hybrid DFT (HSE06) predicts that substitutional F on the C site (F<sub>C</sub>) in 4H-silicon carbide (4H polytype, charge +2, spin 1/2, on the quasi-cubic site of C, about Cs symmetry, nucleus: F with 2 Si at 1.87 to 1.90 Å, part of the defect, 2.5 Å from the atom with the most spin) (remark: this charge is never the stable one; in a test radical the isotropic part was over 25% off the all-electron value) has a smallest-magnitude principal value of the ¹⁹F hyperfine tensor of 1867 MHz, a middle-magnitude ¹⁹F HFC tensor principal component of 1872 MHz, a ¹⁹F hyperfine A-tensor eigenvalue with the largest absolute value of 2027 MHz and a core contribution to the ¹⁹F Fermi-contact hyperfine coupling of 10.3 MHz.